compound; symmetry; case; functional; result
VCoB3; Cmcm, orthorhombic; -; PBEsol; calculated bandgap 0.0 eV
CeCuSi; P63/mmc, hexagonal; -; r2SCAN; mean formation energy of a set of vacancies 2.11 eV
Co3Ni; P4/nmm; -; r2SCAN; heat of formation 0.0 eV atom⁻¹
Ca2MnN3; C2/c, monoclinic; -; r2SCAN; calculated bandgap 0.5 eV
La6MoSb2; P-62m, hexagonal; -; r2SCAN; net magnetization 0.3 μB per atom
La2GaOBrF; Cmcm, orthorhombic; -; r2SCAN+rVV10; heat of formation -2.8 eV atom⁻¹
RbB4CN3; P63/mmc, hexagonal; -; r2SCAN; net magnetization 0.0 μB per atom
Ir10BeZn9 (20-3); Cm, monoclinic; slab: large; RPBE; RPBE adsorption energy of Cl -1.53 eV
ReTeSe; F-43m, cubic; -; r2SCAN+rVV10; "ρ 9.75 g/cm^3; E_coh 4.71 eV atom⁻¹"
LiAl2TaW2N6 (310); Cmcm, orthorhombic; -; r2SCAN; surface energy σ 2.7 J/m^2
ScNb2Al3 (131); Cmmm, orthorhombic; -; r2SCAN; surface energy σ 1.7 J/m^2
LTT La2NiO4; -; interstitial oxygen; r2SCAN; "Eb of one added O atom 0.57 eV; effective volume of one added oxygen atom -0.6 Å3; net spin moment change of the simulation cell after inserting one oxygen atom 0.00 μB; unsigned volume change induced by one extra oxygen atom 0.6 Å3"
CsHf11Bi3; P-3m1, trigonal; -; r2SCAN; bulk elastic modulus 42 GPa
Cs4Fe5Ge4Si3O24; P-1; -; r2SCAN+U; "G 15 GPa; Young's modulus (Y) 40 GPa"
Ba13LaAcSn13O42; P1, triclinic; -; B3LYP; calculated bandgap 3.1 eV
Ta9In3N4; P63/mcm, hexagonal; -; r2SCAN; bulk elastic modulus 203 GPa